DFT results

compound & symmetry & case & observed & theory & remark & result \\
\hline
Pd$_2$LaMgGe$_2$ & - & film, in (10-10) orientation,, thickness t ≈ 8 Å (ordered-cell indices) & - & HISS+SOC & - & density of states N(E) averaged over approximately E$_F$ ± 0.2 eV 0.371 states/eV per atom \\
Al$_2$Nb$_2$Ti$_3$ & R-3m, rhombohedral & - & - & SCAN+rVV10 & - & formation energy per atom -0.25 eV per atom \\
SnGaAg$_2$Sr & Imm2, orthorhombic & neutral Ag antisite on the Ga site (Ag$_\text{Ga}$), 25-atom supercell & - & DFT-r2SCAN & - & density of states N(E) averaged over approximately E$_F$ ± 0.4 eV 0.387 states/eV per atom \\
Al$_{16}$Rh$_7$Ti$_6$ & Fm-3m, cubic & - & - & r2SCAN-L & - & density of states N(E) averaged over approximately E$_F$ ± 0.4 eV 0.561 states/eV per atom \\
Ba2LuWO6 (barium lutetium tungsten oxide) & Fm-3m & Y_Lu defect, 1-in-4 replacement & - & DFT-r2SCAN & - & substitution energy 0.10 eV \\
antifluorite Mg2Ge & Fm-3m & Ru substituting for Mg, 1 in 32 & - & DFT-HSE06 & doubtful & net μ$_{spin}$ per cell 2 μ_B; largest local spin magnetic moment μ$_{spin}$ 0.322 μ_B \\
potassium hexabromoosmate(IV) & C2/m, monoclinic & (001) surface plane, 11.9 Å thick film & - & optPBE-vdW & - & density of states N(E) averaged over approximately E$_F$ ± 0.2 eV 0.666 states/eV per atom; spin polarisation in the vicinity of the Fermi level -99.92 %; largest local spin magnetic moment μ$_{spin}$ 1.426 μ_B \\
VZr$_2$Hf$_2$N$_5$ (100) surface & C2/m, monoclinic & 13.7 Å thick film & - & DFT-r2SCAN & - & density of states N(E) averaged over approximately E$_F$ ± 0.2 eV 0.290 states/eV per atom; spin polarisation in the vicinity of the Fermi level 1.77 %; largest local spin magnetic moment μ$_{spin}$ 1.901 μ_B \\
AlOsMoLi & F-43m, cubic & - & - & MS-PBEl & - & density of states N(E) averaged over approximately E$_F$ ± 0.2 eV 0.114 states/eV per atom \\
InNiRhMg & F-43m, cubic & - & - & HISS & - & density of states N(E) averaged over approximately E$_F$ ± 0.4 eV 0.303 states/eV per atom \\
FeLa$_2$LiO$_6$ & R-3, rhombohedral & substitutional Hf impurity at the La site (Hf$_\text{La}$), sublattice concentration 1/8 & - & PBEsol+SOC & not the ground state & net μ$_{spin}$ per cell 10.98 μ_B; largest local spin magnetic moment μ$_{spin}$ 2.186 μ_B; maximum absolute local orbital moment 0.012 μ_B \\
Cu6Zn5Al & Cmmm & (010) surface, 18.9 Å film & - & DFT-HSE06 & - & density of states N(E) averaged over approximately E$_F$ ± 0.2 eV 0.222 states/eV per atom \\
SnCo$_2$Ti (110) surface & P4/mmm, tetragonal & 6.5 Å thick film & - & DFT (LDA) & - & work function Φ 4.43 eV \\
TaW2Mo & Pmmm & neutral W vacancy (next to 4 Mo and 4 W), 32-atom cell, from the pure elements & - & BEEF-vdW & doubtful: it includes the strain energy of another functional's geometry & defect formation enthalpy ΔH$_f$ 4.56 eV \\
Ag3Al5 & P2/m & neutral Al interstitial, 32-atom cell & - & rev-vdW-DF2 & - & density of states N(E) averaged over approximately E$_F$ ± 0.4 eV 0.295 states/eV per atom \\
RuLaK$_2$O$_6$ & Fm-3m, cubic & neutral K-site vacancy (V$_\text{K}$), 30-atom supercell & - & DFT-r2SCAN & - & average outward relaxation of the first-neighbor shell around the defect 0.049 Å; maximum displacement of a host atom from its unrelaxed position 0.082 Å \\
Al$_2$Ru$_3$Ta (110) surface & P4/mmm, tetragonal & 4.3 Å thick film & - & mBEEF & - & density of states N(E) averaged over approximately E$_F$ ± 0.2 eV 1.131 states/eV per atom \\
ordered Cd$_{0.75}$Hg$_{0.25}$Te & Amm2, orthorhombic & - & Cd0.75Hg0.25Te (alloy, F-43m): optical gap 1.15 eV (film, electrodeposited as x = 0.72, annealed at 300 C with Hg loss, optical absorption) & DFT-PBEsol & - & calculated VBM–CBM gap 0.33 eV \\
Mo$_3$Ta$_3$Hf$_2$C$_8$ & P1, triclinic & - & - & DFT-HSE06 & - & density of states N(E) averaged over approximately E$_F$ ± 0.4 eV 0.214 states/eV per atom \\
Ta$_3$CrTi$_2$C$_6$ & C2/m, monoclinic & neutral Ta-site vacancy (V$_\text{Ta}$) (site 1 of 2), 24-atom host supercell, chemical potentials taken from the elemental phases & - & DFT-r2SCAN & doubtful: it includes the strain energy of another functional's geometry & defect formation enthalpy ΔH$_f$ 5.96 eV \\
triiron aluminide & P4/mmm, tetragonal & substitutional Ru impurity at the Fe site (Ru$_\text{Fe}$) (next to 2 Al and 12 Fe), sublattice concentration 1/24 & - & MGGAC & - & density of states N(E) averaged over approximately E$_F$ ± 0.4 eV 0.521 states/eV per atom; spin polarisation in the vicinity of the Fermi level -35.43 %; net μ$_{spin}$ per cell 60.3 μ_B; largest local spin magnetic moment μ$_{spin}$ 2.795 μ_B \\
Ni$_3$Pd$_4$Co & P3m1, trigonal & - & - & DFT-HSE06 & doubtful: it includes the strain energy of another functional's geometry & formation energy per atom -0.02 eV per atom \\
V$_2$CaO$_5$ & P2$_1$/m, monoclinic & substitutional Co impurity at the Ca site (Co$_\text{Ca}$), sublattice concentration 1/4 & - & BLYP & doubtful: the moment doesn't fit the electron count, so bands are partly filled on this k-mesh & net μ$_{spin}$ per cell 2.868 μ_B; largest local spin magnetic moment μ$_{spin}$ 2.322 μ_B \\
Al$_2$SeSCl$_2$ & Pm, monoclinic & - & - & HSE06+D3 & - & bulk modulus 21 GPa \\